crystal	symmetry	functional	remark	average electron effective mass [m_e]
Ba4Bi2S	I4/mmm	PBEsol	-	0.08
K4Zn2PbSn	Amm2	EV93	-	0.60
Be4SeO7	R3	AK13	doubtful	3.07
CsKNa2Se2	P4mm	rSCAN	-	0.27